* layered antiperovskite Na4OI2, (1 0 0) surface, 9.3 Å thin film: HSE06 hybrid DFT average nearest-neighbor distance 2.542 Å, slab thickness d between the centres of the outermost atoms 7.362 Å, closest atom–atom distance 2.227 Å